Compound & Symmetry & System & Theory & Remark & Result \\
\hline
rhombohedral YOF & R-3m & Fe dopant on an Y site & DD-RSH-CAM & less sure for a partly filled d or f shell; a charge may not be stable; the carriers may be the host's own; the host's gap may be too wide; this method missed its lab check & (+/2+) CTL above the VBM 1.78 eV; (+/2+) CTL below the CBM 6.74 eV \\
beta-Ga2O3 & - & pair made of a Be dopant on a Ga site and a Mg dopant on a Ga site, most favourable atomic arrangement for each defect charge & DFT (r2SCAN) & the pair may not be bound; not checked against measurements & (2-/-) CTL above the VBM 0.89 eV; linear pressure coefficient of ε(-1/-2) − E_VBM 2 meV/GPa; pressure coefficient of the (-1/-2) transition level relative to the conduction band, as depth below the CBM 43 meV/GPa \\
rhombohedral BaTiO3 & - & Na dopant on a Ba site & DD-RSH-CAM & this method missed its lab check & (+/3+) CTL above the VBM 1.41 eV; (+/3+) CTL below the CBM 3.78 eV; (-/+) CTL above the VBM 1.47 eV; (-/+) CTL below the CBM 3.72 eV \\
4H-SiC & - & pair made of a Be dopant on a Si site and a Ti dopant on a Si site, at the h site of Si and the k site of Si, spin moment 2 μB in charge state 0 and 1 μB in charge state -1 & hybrid DFT (HSE06) & the spin is unsure & (-/0) CTL above the VBM 0.42 eV; (-/0) CTL below the CBM 2.72 eV \\